1. Ga4PN3 [#221]: RPA@r²SCAN energy of formation 0.28 eV/atom
2. Rb3ClBr2 [#164]: TM energy of formation -1.98 eV/atom
3. Ba4Ge2SeS7 [#1]: GAM energy of formation -1.31 eV/atom
4. Ta2Se5 [C2/c]: r²SCAN+D3(BJ)-ATM energy of formation -0.66 eV/atom
5. ZrNbAl2Ga2 [#44]: HSE energy of formation -0.46 eV/atom
6. Rb2BeO2 [#72]: r²SCAN energy of formation -1.87 eV/atom
7. BaPt2Au4 [I4/mmm]: SCAN energy of formation -0.37 eV/atom
8. MnRhPtIn [#216]: PET-OMat-S (machine-learned potential) energy of formation -0.38 eV/atom
9. SrPbWO6 [P312]: r²SCAN energy of formation -2.11 eV/atom
10. TiAl3 [P63/mmc]: LDA (remark: doubtful: it includes the strain energy of another functional's geometry) energy of formation -0.35 eV/atom; vs experiment: TiAl3 (I4/mmm): formation enthalpy = -0.37622 eV/atom (from fcc Al and alpha-Ti)
11. YTiC [P4/nmm]: r²SCAN energy of formation -0.38 eV/atom
12. Cs2GaCl5 [#107]: HSE (remark: doubtful: it includes the strain energy of another functional's geometry) energy of formation -1.74 eV/atom